Simulation summary

Crystal & Symmetry & System & Theory & Remark & Result \\
\hline
wurtzite AlN & P63mc & interstitial Ag, in the lowest form on its migration path & HSE06 hybrid DFT & not checked against measurements & relaxation volume for q = +1, E$_F$ at the VBM 17.3 Å³; V$_{rel}$ (q = +1, E$_F$ = CBM) 24.3 Å³ \\
low-density a-InGaZnO$_4$ model with ρ = 5.24 g·cm⁻³ & - & Ga atom (bonded to 4 O; 3.15 Å from the defect) at an O vacancy holding one H (charge -1; as H on metal; the missing O was bonded to 1 In and 2 Zn; nearest metals Zn at 1.9 Å, In at 2.4 Å, Zn at 2.8 Å, Ga at 3.2 Å and Ga at 3.4 Å) & r2SCAN meta-GGA & not checked against measurements; a learned potential made the glass; metals trap two of the electrons, and in HSE06 such forms are almost never as stable as charge +1; without the cell's charged background, about 0.2 eV higher per unit of positive charge; with the core hole its sign may differ & initial-state chemical shift of the Ga 1s binding energy from its mean in the defect-free film -0.08 eV; initial-state chemical shift of the Ga 1s XPS binding energy from the same atom's defect-free value -0.18 eV \\